First-principles data

We ran LAK on r2SCAN geometries on a Ga atom (bonded to 4 O; 3.86 Å from the defect) at interstitial H (charge -1; as a hydroxyl; nearest metals Ga at 2.4 Å, Ga at 2.5 Å, Ga at 2.6 Å, Ga at 3.0 Å and In at 3.1 Å) in amorphous In-Ga-Zn oxide (In:Ga:Zn = 1:4:1) (remark: such values missed their lab check; a learned potential made the glass; metals trap two of the electrons, and in HSE06 such forms are almost never as stable as charge +1) and found that its NQCC C_Q for Ga-71 is 6.7 MHz.
We ran LAK on r2SCAN geometries on a Ga atom (bonded to 4 O and 1 H; to 4 O without the defect; 1.78 Å from the defect) at interstitial H (charge -1; as H on metal; nearest metals Ga at 1.6 Å, Ga at 1.8 Å, Ga at 2.9 Å, Ga at 3.1 Å and In at 3.2 Å) in amorphous In-Ga oxide (In:Ga = 1:2) (remark: such values missed their lab check; a learned potential made the glass; usually not the lowest form at this charge; includes a lasting rearrangement of the glass; the sign means little, as η is near 1) and found that its NQCC C_Q for Ga-71 is 9.5 MHz.
We ran DFT-r2SCAN on a Ga atom (with a share of the trapped electrons; neighbours O at 1.87, 1.87 and 1.94 Å; nearest metal Ga at 2.39 Å; 1.63 Å from the defect) at an O vacancy with one H 2.2 Å away (charge -1; as H on metal; the missing O was bonded to 2 Ga and 1 Zn; the metals nearest to the vacant site are Ga at 1.6 Å, Ga at 1.7 Å, Zn at 2.4 Å, Ga at 3.0 Å and Ga at 3.1 Å) in Ga-Zn-O in the amorphous phase (Ga:Zn at. ratio 5:1) (remark: such values missed their lab check; a learned potential made the glass; metals trap two of the electrons) and found that its NQCC C_Q for Ga-71 is -21.0 MHz and its electric-field-gradient (EFG) asymmetry η is 0.85.
When a Ga atom (bonded to 5 O; 3.47 Å from the defect) at an O vacancy holding two H (charge +2; as one H on metal and a hydroxyl; the missing O was bonded to 2 In and 2 Ga; nearest metals Ga at 1.9 Å, In at 2.2 Å, In at 2.3 Å, Ga at 3.3 Å and Ga at 3.5 Å) in amorphous In-Ga oxide (In:Ga = 2:1) is calculated with HSE06 on r2SCAN geometries (remark: such values missed their lab check; a learned potential made the glass), the NQCC C_Q for Ga-71 is 17.0 MHz.